formula	space group	system	theory	remark	result
rutile TiO2 with 1 Sc for Ti and 1 interstitial H in 16 formula units	-	lowest arrangement found, stress-free, space group P1, the ideal rutile cell's axes a ≤ b, single domain at 0 K and fixed strain	GGA-PBEsol	the same calculation in r2SCAN+rVV10 missed its lab check; the rutile cell can't hold a distortion that may lower it; functionals disagree on how polar it is; the cell is polar, so this may be a frozen ferroelectric's response; undoped rutile TiO2 comes out much too soft	mean static relative permittivity 210; static dielectric tensor component εaa 148; static permittivity in the b direction 183; total (ionic + electronic) dielectric constant in the c direction 298
amorphous MoO3 with 4.1 OH per nm² (a model of molybdenum's native oxide)	-	reaction O-H* + HfCl4 → O-HfCl3* + HCl at a full inhibitor layer of acetic acid (bound by AcOH + OH* → C2H3O2* + H2O; 4.1 per nm²), less one molecule per cell,, 1.46 nm² cell	rev-vdW-DF2//r2SCAN+rVV10	not checked against measurements; a structure isn't fully relaxed; from a constrained structure, not a true saddle; one patch of a glass that a learned potential made; the reference layer relaxed to a lower form; the true top may be higher	transition-state energy relative to the separated reactants -0.55 eV; energy barrier with respect to the adsorbed state 0.30 eV; TS energy on the inhibited surface relative to that on the uninhibited surface, each at its best site -0.06 eV
pristine Mo(110)	-	Mo(CO)6 adsorbed on a full inhibitor layer of trimethoxy(propyl)silane (bound by Si(nPr)(OMe)3 → SiC5H13O2* + CH2O* + ½ H2; 2.0 per nm²), surface cell area 1.54 nm²	r2SCAN+rVV10	not checked against measurements	E_ads of the molecule (negative = bound) -0.56 eV
clean (110)-oriented NiAl surface	-	Mo atom (in C5MoO5; bonded to 5 C, and to 2 Ni and 2 Al of the surface) of reacted Mo(CO)6 (split into C5MoO5 (on Al and Ni) and CO (on Ni)), adsorption density 1.08 nm⁻²	r2SCAN ΔSCF on r2SCAN+rVV10 geometries	its lab check passed, but had no case like this; its calibration, in a metal, may not carry over; other products may be lower; less sure for a transition metal in a compound	Mo 3d5/2 core-level binding energy relative to EF (calibrated against one experimental peak) 228.25 eV
solid Cu(C5H2F7N2)2 (C5H2F7N2 has SMILES N=C(C(F)=C([NH-])C(F)(F)F)C(F)(F)F)	-	molecular crystal, space group P21/c, 4 formula units per primitive cell	rev-vdW-DF2	this method missed its lab check on differences between like compounds; this functional's sublimation energies depend on the pseudopotentials	sublimation energy at 0 K without ZPE 116.7 kJ/mol; enthalpy of sublimation at 298 K, estimated as the static sublimation energy minus 2RT 111.8 kJ/mol; negative of the intermolecular contribution to the lattice energy (−U_inter) 126.7 kJ/mol; conformational energy change from the in-crystal to the relaxed gas-phase geometry -9.9 kJ/mol
ZrH2Cl⁻ + H dissociation channel of electron attachment to an isolated ZrH3Cl molecule	-	-	B2GP-PLYP-D3(BJ)//ωB97X-D3(BJ)	not checked against measurements; a ground state's spin is unsure	thermodynamic threshold (T = 0 K) 1.99 eV
alpha-quartz SiO2	P3_221	substitutional tin on the silicon site paired with the oxygen self-interstitial, charge +2, spin 1, about C1 symmetry, nucleus: O with 1 Si at 1.62 Å and 1 Sn at 1.94 Å, 2.61 Å from the atom with the most spin	DD-PBE0 on HSE06 geometries	-	isotropic hyperfine parameter a for ¹⁷O -2.34 MHz; uniaxial hyperfine constant b of the oxygen-17 nucleus (A∥ = a + 2b) -1.69 MHz; ¹⁷O quadrupolar coupling constant CQ -5.98 MHz; ∫(ρ↑ − ρ↓) dV over the atom's Voronoi cell 0.014 electrons
amorphous indium gallium zinc oxide with an atomic ratio of In:Ga:Zn = 4:2:3	-	Ga atom (bonded to 5 O; to 4 O without the defect; 3.95 Å from the defect) at an O vacancy holding two H (charge +2; as one H on metal and a hydroxyl; the missing O was bonded to 1 In, 1 Ga and 2 Zn; nearest metals Ga at 1.8 Å, Zn at 2.1 Å, In at 2.5 Å, Zn at 2.9 Å and Zn at 3.5 Å)	r²SCAN	such values missed their lab check; a learned potential made the glass	C_Q (e²qQ/h) of ⁷¹Ga -16.5 MHz; asymmetry parameter η of the electric field gradient tensor 0.55